Simulation summary

Q: What does r2SCAN meta-GGA give for a (110) film of Sc2CoGa (about 9 Å thick) (remark: not the ground state; doubtful)?
A: The electron work function is 3.66 eV.

Q: What does DFT (PBEsol) give for a (100) surface slab of LaPdGe2Si (thickness t ≈ 11 Å (ordered-cell indices), Pr substitution at the outermost La sites)?
A: The electron work function is 4.06 eV.

Q: What does DFT (PBEsol) give for RhGe4(10-10) in No. 152 (14.3 Å thick)?
A: The electron work function is 4.51 eV.

Task: estimate the SCAN+rVV10 result for the (100) surface of ZrSi2 in Cmcm (3.7 Å film) (remark: doubtful).
Answer: electron work function 4.41 eV
When ZrSi2 (Cmcm) is measured, the work function is 3.9 eV.

Task: estimate the rVV10 result for a freestanding sheet of NbW2S3Te3 in No. 8 (layer count 3) (remark: doubtful).
Answer: electron work function 5.02 eV

Task: estimate the DFT (PBEsol) result for Ba2IrAuGe(110) in No. 129 (6.5 Å thick).
Answer: electron work function 2.53 eV

Q: What does GAM give for the (110) surface of Ir2Co3 in I4/mmm (7.5 Å film) (remark: doubtful)?
A: The electron work function is 4.81 eV.

Q: What does DFT (PBEsol) give for CaSc2In3(101) in No. 123 (13.6 Å thick)?
A: The electron work function is 3.50 eV.

Task: estimate the HSE06 hybrid DFT result for HfTiNbN3(11-20) in No. 156 (4.6 Å thick).
Answer: electron work function 3.39 eV

Q: What does HSE06 hybrid DFT give for La3PdSn3Ge2(10-10) in No. 189 (6.6 Å thick)?
A: The electron work function is 2.46 eV.

Task: estimate the HSE06 hybrid DFT result for Sc3Te2S2(010) in No. 12 (9.4 Å thick).
Answer: electron work function 3.89 eV

Q: What does vdW-DF2 give for a (110) surface slab of LiCaCoH6 (roughly 9 Å in thickness, outermost H sites occupied by Br) (remark: doubtful)?
A: The electron work function is 3.65 eV.